Simulation summary

compound, system, method, remark, result
rutile TiO2 supercell (8 formula units) containing 1 interstitial H plus 1 Al substituting for Ti, "most stable configuration found, (110)-oriented film coherently strained on RuO2, P1 symmetry, axes of the ideal rutile cell with a ≤ b, monodomain, 0 K, fixed strain", DFT-LDA, "the same calculation in r2SCAN+rVV10 missed its lab check; the cell is polar, so this may be a frozen ferroelectric's response; undoped rutile TiO2 comes out much too soft", mean static permittivity 120; static permittivity normal to the film 121; static permittivity along a 83.8; static permittivity along b 102; static permittivity along c 175
Mg-doped rutile TiO2 with 1 Mg replacing Ti and 1 O vacancy per 12 formula units, "lowest arrangement found, stress-free, space group Pm, the ideal rutile cell's axes a ≤ b, single domain at 0 K and fixed strain", DFT-LDA, "the same calculation in r2SCAN+rVV10 missed its lab check; the cell is polar, so this may be a frozen ferroelectric's response; undoped rutile TiO2 comes out much too soft", mean static permittivity 154; static permittivity along a 103; static permittivity along b 103; static permittivity along c 258